Computed values

Calculations on NbRb3F8 (space group P63mc) with r²SCAN yield an enthalpy of formation of -3.31 eV per atom.
With r²SCAN, we obtain for Pd6CuSn (space group P4/mmm) an enthalpy of formation of -0.25 eV per atom.